First-principles data

According to optB88-vdW//rev-vdW-DF2, the dissociation of adsorbed CH2CHC into adsorbed CHCHC and H on Ru(10-11) (remark: not checked against measurements) has a reaction energy at infinite separation of the adsorbed species of -0.28 eV.